VNi₄Pt₄ in P1
functional: r²SCAN
resistivity times mean free path along worst axis: 15.6 ×10⁻¹⁶ Ω m²
spin polarisation of current: 18 %

SnP₂O₆ in Cc
functional: HSE06
theoretical band gap: 4.94 eV

Ca₂ZnAs₂ in Ibam
functional: r²SCAN
gap slope with pressure: -30.1 meV/GPa
theoretical gap slope with log volume: 1.68 eV
theoretical least direct gap slope with log volume: 1.45 eV
hydrostatic bulk modulus: 55.8 GPa

FeRh₄Zn₂Ge in P4/mmm
functional: r²SCAN
bulk modulus: 213 GPa

monazite TbPO₄
functional: r²SCAN
mean Bader charge (Tb): 2.33 e
mean Bader charge (P): 3.88 e
mean Bader charge (O): -1.55 e

Zn₂CrO₄ in Imma
functional: r2SCAN+U
log moment slope with log volume: 0.20
hydrostatic bulk modulus: 184 GPa

Li7SbO6 in R3
functional: r²SCAN
electron mass (in the ab plane): 0.72 m_e
electron mass (along c): 0.62 m_e

Pt₂ZrSi in Cmcm
functional: r²SCAN
interband ε2 (0.5 eV): 18
interband ε2 (0.75 eV): 15
interband ε2 (1 eV): 14
interband ε2 (1.25 eV): 14
interband ε2 (1.5 eV): 16
interband ε2 (2 eV): 24